Computed values

Ga2AlAs3 [I-4m2] (+2.4% biaxial strain in the (001) plane) was studied in DFT (r2SCAN), where its calculated energy gap equals 1.00 eV. Within HSEsol, TiVO4 [Pmc21, No. 26] (same cell size and shape as NbVO4) (remark: doubtful) is found to have a calculated energy gap of 2.46 eV. Ca2Ga2O5 [Ima2, No. 46] ((001)-plane biaxial strain: +2%, cell clamped out of plane) was studied in DFT (r2SCAN) (remark: doubtful), where its harmonic average of the effective mass of holes over crystal directions equals 1.076 mₑ. ordered PtIn0.75Ga0.25 [I4/mmm, No. 139] was studied in DFT (r2SCAN), where its N(E) within ~0.2 eV of EF equals 0.365 states/eV per atom. Within PET-OMat-S (machine-learned potential), Ti5TaSiC3 [P3m1, No. 156] is found to have a cell volume per atom of 13.7 Å^3/atom. Experiment gives Fe3Ge (Pm-3m) a saturation moment per atom of 1.65 μB (cubic L1_2 (ε1), 0 K). Within DFT (PBEsol), L12 Fe3Ge is found to have a total magnetic moment per atom of 1.56 μB per atom. Al6NPAs4 [Pm, No. 6] was studied in DFT (r2SCAN), where its average first-shell bond length around the Al site equals 2.330 Å. Within HISS, Co2CuSi2 [R3m, No. 160] is found to have a calculated energy gap of 0.00 eV. WHf2S4Se2 [P3m1, No. 156] was studied in DFT (r2SCAN) (remark: doubtful: it includes the strain energy of another functional's geometry), where its heat of formation equals -1.23 eV/atom. Within WC, H3GaNF3 [Aem2, No. 39] (+1.5% isotropic strain within the (010) plane) (remark: doubtful) is found to have a harmonic average of the effective mass of holes over crystal directions of 4.044 mₑ. Ti7InN2 [Fm-3m, No. 225] was studied in MACE-MPA-0 (machine-learned potential), where its polycrystalline longitudinal elastic wave velocity vl equals 6.458 km/s, its transverse sound velocity vt of the polycrystalline aggregate equals 3.607 km/s and its ΘD (elastic) equals 488.6 K. HfRhPb [Pnma] (+1.5% uniaxial strain along [100]) was studied in hybrid DFT (HSE06), where its calculated energy gap equals 0.00 eV.